Calculated properties

Formula, Space group, Case, Method, Remark, Result
orthorhombic Ca1 O4 Y2, Cmcm, "Sr_Y center, 1 of 8 replaced", GGA-PBEsol, -, net spin moment of the cell 0.966 μB; largest spin moment on one atom 0.194 μB
Pt3NiAl4, P4/mmm, "neutral Pt vacancy (8-fold site), 32-atom cell", HSE, -, density of states within about 0.4 eV of the Fermi level 0.296 states/eV per atom
Al3GaNPAs2, Cm, -, GGA-PBEsol, -, volume 18.5 Å³/atom
orthorhombic Cd1 Cs1 K1 Sn1, Amm2, "V_K[0] center, relative to the pure elements, supercell of 32 atoms", HSE, doubtful: it includes the strain energy of another functional's geometry, formation energy 0.93 eV
monoclinic Ni3 Se4 Te2, C2/m, "(010) slab, 5.5 Å thin film", r²SCAN, -, calculated band gap 0.00 eV
tetragonal Ba4 P1 Sn1, P4/mmm, "(101) slab, 13.7 Å thin film", HSE, -, calculated band gap 0.00 eV
Ti5Ta3N4, P4mm, "Nb substituting for Ti (site 1 of 5), 1 in 20", GGA-PBEsol, -, substitution energy 0.26 eV
monoclinic Ge2 Se1 Te1, P2_1/m, "two-dimensional (2D) nanosheet, 1L nanosheet", HSE, -, calculated smallest direct gap 0.987 eV
Ba2Cu3BiO6, P4/mmm, -, MACE-MPA-0 (machine-learned potential), -, volume 15.9 Å³/atom
monoclinic Cd1 Mg1 S1 Se1, Pm, "(010) slab, 6.2 Å thin film", r²SCAN, -, electron affinity 3.51 eV
orthorhombic cadmium telluride (CdTe), Pbca, "(010) slab, 9.2 Å thin film", DFT-LDA, doubtful: it includes the strain energy of another functional's geometry, surface energy 0.24 J/m2
tetragonal digallium pentatelluride (Ga2Te5), I4/m, "Hf_Ga center, 1 of 8 replaced", r²SCAN, -, substitution energy 0.19 eV
monoclinic As5 P1 Sr2, Cm, -, MACE-MPA-0 (machine-learned potential), -, shear modulus (Hill average) 23.44 GPa; Young's modulus (Hill average) 59.90 GPa; highest zone-centre vibration of the computed cell 263.4 cm⁻¹; energy of mixing from SrP3 and SrAs3 in the C2/m structure 9.241 meV/atom; Poisson's ratio (Hill average) 0.278; longitudinal speed of sound in a polycrystal 3.972 km/s
trigonal Cu2 Ni7, P-31m, "(11-20) slab, 6.4 Å thin film", DFT-LDA, -, density of states within about 0.2 eV of the Fermi level 1.645 states/eV per atom; spin polarisation near the Fermi level -72.70 %; largest spin moment on one atom 0.671 μB
tetragonal S1 Se3 Zn4, I-42m, "V_Se[0] center (site 2 of 2), relative to the pure elements, supercell of 32 atoms", MACE-MPA-0 (machine-learned potential), -, formation energy 3.38 eV
monoclinic In4 P1 Sb3, Cm, -, r²SCAN, -, volume 32.8 Å³/atom
hexagonal As1 C2 Ga1 Mn4, P-6m2, "(11-20) slab, 7.3 Å thin film", HSE, doubtful: it includes the strain energy of another functional's geometry, surface energy 1.32 J/m2
tetragonal Ba1 Rh2 Zn2, I4/mmm, "(100) slab, 11.2 Å thin film", HISS, -, work function 3.46 eV
tetragonal Hf1 Sc3 Zn4, P4/mmm, "V_Sc[0] center (site 1 of 2), relative to the pure elements, supercell of 32 atoms", GGA-PBEsol, -, formation energy 2.23 eV
rhombohedral As1 Cu3 K1 P1 Rb2, R3m, -, GGA-PBEsol, -, mean electron effective mass 0.45 m_e
cubic Mn1 Ru1 Si1 Ti1, F-43m, "C_i[0] center, supercell size: 32 atoms", r²SCAN, doubtful, largest spin moment on one atom 2.255 μB
Cd2Hg2SeTe3, Amm2, "neutral Te-on-Cd antisite (next to 2 Se and 2 Te), 32-atom cell", HSE, -, calculated widest gap near the Fermi level 0.789 eV; calculated gap between filled and empty levels 0.789 eV; net spin moment of the cell 2 μB; largest spin moment on one atom 0.854 μB
monoclinic Ge1 Nb1 Pt1, P2_1/m, "(010) slab, 5.8 Å thin film", HSE, doubtful: it includes the strain energy of another functional's geometry, surface energy 2.10 J/m2
tetragonal As4 Ga3 In2 Sb1, I-4m2, -, GGA-PBEsol, -, formation energy -0.19 eV/atom
tetragonal Cu1 Ge1 Zr1, P4/nmm, -, r2SCAN+rVV10, -, density of states within about 0.4 eV of the Fermi level 0.369 states/eV per atom
monoclinic Al3 Ga2 P5, Cm, -, DFT-LDA, -, formation energy -0.52 eV/atom
monoclinic Hg1 S3 Te1 Zn3, Cm, -, SCAN+rVV10, -, calculated band gap 0.00 eV
cubic I1 K2 O6 Y1, Fm-3m, "(110) slab, 11.6 Å thin film", HSE12, -, calculated smallest direct gap 3.975 eV
tetragonal In1 Mg1 Rh4 Zn2, P4/mmm, "Al_Mg center, 1 of 4 replaced", r2SCAN+SOC, -, density of states within about 0.4 eV of the Fermi level 0.448 states/eV per atom
Mn2FeC6N6, P-31m, "neutral Mn vacancy, 30-atom cell", r²SCAN, doubtful, calculated widest gap near the Fermi level 0.940 eV
monoclinic Fe2 Ir1, C2/m, "(001) slab, 5.8 Å thin film", GGA-PBEsol, -, work function 5.19 eV
orthorhombic Ba2 Ga1 In3 Mg4, C222, "Sn_In center (4-fold site), 1 of 9 replaced", GGA-PBEsol, -, substitution energy -0.49 eV